Simulation summary

| Formula | Case | Functional | Remark | Result |
|---|---|---|---|---|
| perovskite SrTiO<sub>3</sub> with 1 Ga_Ti and 1 Ta_Ti substitutions in 4 formula units | minimum-energy configuration among those sampled, fully optimized, P4 symmetry, a ≤ b ≤ c in pseudocubic notation, monodomain, clamped-cell response at 0 K | DFT (PBEsol) | the same calculation in r2SCAN+rVV10 missed its lab check; functionals disagree on whether it's polar; the cell is polar, so this may be a frozen ferroelectric's response; omits the quantum motion that keeps real SrTiO3 non-polar | mean static permittivity 87.4; static permittivity along a 92.0; static permittivity along b 92.0; static permittivity along c 78.2 |
| Cd-doped, O-deficient tetragonal HfO<sub>2</sub> (P42/nmc) with Cd on 6.25% of cation sites and compensating vacancies on 3.12% of O sites | no applied stress, one SQS realization with cell contents Hf<sub>30</sub>Cd<sub>2</sub>O<sub>62</sub> | r2SCAN+rVV10 | this method missed its lab check; the tetragonal cell is distorted, and is tetragonal only on average | mean static permittivity (at fixed strain) 26.4; lowest principal static permittivity (at fixed strain) 23.3; middle principal static permittivity (at fixed strain) 26.7; highest principal static permittivity (at fixed strain) 29.1 |
| Ce-doped tetragonal HfO<sub>2</sub> (P42/nmc) with 12.5% of the cation sites substituted | epitaxial constraint: polar phase (001), biaxial strain +2%, orientation of lowest energy for this phase, 1 SQS, Hf<sub>28</sub>Ce<sub>4</sub>O<sub>64</sub> | r2SCAN+rVV10 | this method missed its lab check; the tetragonal cell is distorted, and is tetragonal only on average | mean static permittivity (at fixed strain) 19.1; static permittivity normal to the film (at fixed strain, with its fourfold axis in the film's plane) 20.6; lowest principal static permittivity (at fixed strain) 15.0; middle principal static permittivity (at fixed strain) 20.5; highest principal static permittivity (at fixed strain) 21.7 |
| rutile TiO<sub>2</sub> supercell (8 formula units) with 2 Al substituting for Ti and 2 Cl for O | stress-free monoclinic cell (Cm), most stable ordering examined, axes of the rutile prototype with a ≤ b, constant-strain values for one domain at 0 K | DFT (PBEsol) | the same calculation in r2SCAN+rVV10 missed its lab check; the cell is polar, so this may be a frozen ferroelectric's response; undoped rutile TiO2 comes out much too soft | mean static permittivity 33.8; static permittivity along a 28.2; static permittivity along b 28.2; static permittivity along c 44.9 |
| P21/c HfO<sub>2</sub> co-doped with 12.5% Gd and 6.25% Ce on the cation sublattice, charge-compensated by vacancies on 3.12% of O sites | no applied stress, one SQS realization with cell contents Hf<sub>26</sub>Gd<sub>4</sub>Ce<sub>2</sub>O<sub>62</sub> | DFT (r2SCAN) | - | mean static permittivity (at fixed strain) 18.9; lowest principal static permittivity (at fixed strain) 16.8; middle principal static permittivity (at fixed strain) 18.8; highest principal static permittivity (at fixed strain) 20.9 |
| (111) rs-MgO/rs-BeO SL | 2 and 1 cation planes in turn, stress-free, space group Pc, pseudocubic axes a ≤ b ≤ c, single domain at 0 K and fixed strain | r2SCAN+rVV10 with PBEsol's Born charges and ε∞ | not checked against measurements; the rock-salt cell is probably only metastable; the rock-salt cell is far from its ideal form; functionals give different space groups; r2SCAN+rVV10 misses the rise in permittivity seen in real (Be,Mg)O films | mean static permittivity 9.04; static permittivity normal to the layers 9.36; static permittivity along a 9.03; static permittivity along b 9.03; static permittivity along c 9.06 |
| monoclinic Hf<sub>0.5</sub>Zr<sub>0.5</sub>O<sub>2</sub> (P21/c) alloyed with Lu and Ta at 6.25% and 6.25% of the metal sites, respectively | no applied stress, one SQS realization with cell contents Hf<sub>14</sub>Zr<sub>14</sub>Lu<sub>2</sub>Ta<sub>2</sub>O<sub>64</sub> | DFT (PBEsol) | - | mean static permittivity (at fixed strain) 19.7; lowest principal static permittivity (at fixed strain) 16.1; middle principal static permittivity (at fixed strain) 20.6; highest principal static permittivity (at fixed strain) 22.6 |
| polar o-Hf<sub>0.5</sub>Zr<sub>0.5</sub>O<sub>2</sub> with 6.25% of the cations replaced by Ce | (001) film, ε<sub>xx</sub> = ε<sub>yy</sub> = -2%, single SQS cell (Hf<sub>15</sub>Zr<sub>15</sub>Ce<sub>2</sub>O<sub>64</sub>) | DFT (PBEsol) | not checked against measurements | mean static permittivity (at fixed strain) 23.9; static permittivity normal to the film (at fixed strain) 25.7; mean optical permittivity 5.50; static permittivity along the long axis a (at fixed strain) 20.9; static permittivity along b (at fixed strain) 25.2; static permittivity along the polar axis c (at fixed strain) 25.7 |
| Sc-substituted m-phase HfO<sub>2</sub> (P21/c) with a Sc cation fraction of 12.5% and a compensating O-vacancy fraction of 3.12% | epitaxial constraint: polar phase (001), biaxial strain -2%, orientation of lowest energy for this phase, 1 SQS, Hf<sub>28</sub>Sc<sub>4</sub>O<sub>62</sub> | DFT (PBEsol) | not checked against measurements | mean static permittivity (at fixed strain) 16.9; static permittivity normal to the film (at fixed strain, with its long axis along the film's normal and its twofold axis in the film's plane) 15.3; mean optical permittivity 4.91; lowest principal static permittivity (at fixed strain) 14.7; middle principal static permittivity (at fixed strain) 17.8; highest principal static permittivity (at fixed strain) 18.2 |
| monoclinic (P21/c) HfO2 with Zr on 25% of the cation sites, with the dopants filling adjacent cation planes in turn, normal to the polar phase's a axis | stress-free, Hf24Zr8O64 cell | DFT (PBEsol) | - | mean static permittivity (at fixed strain) 18.8; lowest principal static permittivity (at fixed strain) 15.4; middle principal static permittivity (at fixed strain) 19.5; highest principal static permittivity (at fixed strain) 21.6 |
| tetragonal (P42/nmc) ZrO<sub>2</sub> co-doped with Ga on 6.25% and Sc on 6.25% of the cation sites, with compensating vacancies on 3.12% of the O sites | no applied stress, one SQS realization with cell contents Zr<sub>28</sub>Ga<sub>2</sub>Sc<sub>2</sub>O<sub>62</sub> | hybrid DFT (HSE06) | the same calculation in r2SCAN+rVV10 missed its lab check | mean static permittivity (at fixed strain) 30.3; lowest principal static permittivity (at fixed strain) 26.0; middle principal static permittivity (at fixed strain) 31.3; highest principal static permittivity (at fixed strain) 33.7 |
| tetragonal (P42/nmc) HfO2 with Sc on 12.5% of the cation sites and F on 6.25% of the anion sites | stress-free, one quasi-random Hf28Sc4O60F4 cell | DFT (PBEsol) | the same calculation in r2SCAN+rVV10 missed its lab check; the tetragonal cell is distorted, and is tetragonal only on average | mean static permittivity (at fixed strain) 26.9; lowest principal static permittivity (at fixed strain) 20.1; middle principal static permittivity (at fixed strain) 28.6; highest principal static permittivity (at fixed strain) 32.0 |